crystal & space group & case & theory & remark & result \\
\hline
amorphous HfO2 between TiN(001) electrodes & - & Ti atom (bonded to 1 O at 1.89 Å and 6 N at 2.07 to 2.33 Å; bonded to the added O; 2.1 Å into the electrode from the electrode's outer plane) at interstitial O (3.2 Å into the electrode from the electrode's outer plane) in a stack & LAK ΔSCF on r²SCAN geometries & atoms' shifts narrowly missed their lab check; one small model of the interface; the stack has a lower, rebuilt form & Ti 2p core-level shift (CLS) referenced to the same atom in the defect-free cell 0.25 eV \\
anatase (titanium dioxide) & - & hydrogen interstitial, charge +1, atom: Ti with 6 O at 1.90 to 2.18 Å, 2.6 Å from the defect & r²SCAN ΔSCF & such values missed their lab check, which had only other elements & Ti 2p core-level shift relative to the perfect crystal 0.16 eV; initial-state Ti 2p binding-energy shift with respect to the pristine crystal 0.15 eV; screening contribution to the Ti 2p binding-energy shift with respect to the pristine crystal 0.01 eV \\
Ti3AlC(001)/m-HfO2(001)/Ti3AlC(001) stack & - & Ti atom (bonded to 1 C at 2.13 Å, 1 O at 2.41 Å and 4 Al at 2.76 to 3.10 Å; bonded to the added O; in the electrode's outer plane) at interstitial O (2.1 Å into the monoclinic HfO2(001) from the electrode's outer plane) in a stack & r²SCAN ΔSCF & atoms' shifts narrowly missed their lab check; one small model of the interface; includes a wider rearrangement of the stack; the stack's own moments are left out & Ti 2p core-level shift (CLS) referenced to the same atom in the defect-free cell -0.01 eV \\
TiN(111)/orthorhombic Hf0.5Zr0.5O2/TiN(111) stack with 5.6 additional O atoms per nm² & - & Ti atom (bonded to 3 N at 1.99 to 2.09 Å, 2 O at 2.15 Å and 1 F at 2.42 Å; bonded to the added F; in the electrode's outer plane that the polarization points away from) at F on O's site (1.3 Å outside the electrode's outer plane that the polarization points away from) in a stack & PBEsol ΔSCF on r²SCAN geometries & atoms' shifts narrowly missed their lab check; one small model of the interface; the oxide has a head-to-head domain wall & Ti 2p core-level shift (CLS) referenced to the same atom in the defect-free cell -0.21 eV; Ti 2p binding-energy shift excluding final-state screening, vs. the same atom with no defect -0.26 eV; final-state component of the Ti 2p CLS vs. the same atom in the defect-free cell 0.05 eV \\
TiN(001)/amorphous ZrO2/TiN(001) with an excess of 5.2 O atoms nm⁻² & - & Ti atom (bonded to 2 O at 1.86 to 2.00 Å and 5 N at 2.10 to 2.42 Å; bonded to the added O; in the electrode's outer plane) at interstitial O (1.9 Å into the amorphous ZrO2 from the electrode's outer plane) in a stack & PBEsol ΔSCF on r²SCAN geometries & atoms' shifts narrowly missed their lab check; one small model of the interface; includes a wider rearrangement of the stack & Ti 2p core-level shift (CLS) referenced to the same atom in the defect-free cell 0.25 eV; Ti 2p binding-energy shift excluding final-state screening, vs. the same atom with no defect 0.31 eV; final-state component of the Ti 2p CLS vs. the same atom in the defect-free cell -0.06 eV \\
amorphous HfO2 and amorphous SiO2 between TiN(001) electrodes with 1.7 more O per nm² & - & Ti atom (bonded to 5 N at 2.02 to 2.16 Å and 1 F at 2.23 Å; bonded to the added F; in the electrode's outer plane against the amorphous SiO2) at F on O's site (2.1 Å into the amorphous SiO2 from the electrode's outer plane) in a stack & r²SCAN ΔSCF & atoms' shifts narrowly missed their lab check; one small model of the interface & Ti 2p core-level shift (CLS) referenced to the same atom in the defect-free cell -0.73 eV \\
tetragonal strontium titanate & - & yttrium-for-titanium substitution, charge -1, atom: Ti with 6 O at 1.85 to 2.01 Å, 3.9 Å from the defect & r²SCAN ΔSCF & such values missed their lab check, which had only other elements & Ti 2p core-level shift relative to the perfect crystal -0.08 eV; initial-state Ti 2p binding-energy shift with respect to the pristine crystal -0.17 eV; screening contribution to the Ti 2p binding-energy shift with respect to the pristine crystal 0.09 eV \\
TiN(001)/amorphous Al2O3/TiN(001) with an excess of 5.2 O atoms nm⁻² & - & Ti atom (bonded to 6 O at 1.89 to 2.21 Å and 1 N at 2.16 Å; bonded to the added O; 2.0 Å into the amorphous Al2O3 from the electrode's outer plane) at interstitial O (2.1 Å into the amorphous Al2O3 from the electrode's outer plane) in a stack & r²SCAN ΔSCF & atoms' shifts narrowly missed their lab check; one small model of the interface; the stack has a lower, rebuilt form; includes a wider rearrangement of the stack; atoms move off their sites; a final state screened by an electron from the metal, up to 1 eV under the poorly screened one & Ti 2p core-level shift (CLS) referenced to the same atom in the defect-free cell 0.58 eV \\
monoclinic hafnium oxide & P21/c & titanium interstitial, charge +4, atom: Ti with 5 O at 1.83 to 1.97 Å and 2 Hf at 2.62 to 2.83 Å, part of the defect & HSE06 ΔSCF on r²SCAN geometries & such values missed their lab check, which had only other elements & Ti 2p binding energy minus that of titanium substituting for hafnium in charge state 0 0.40 eV \\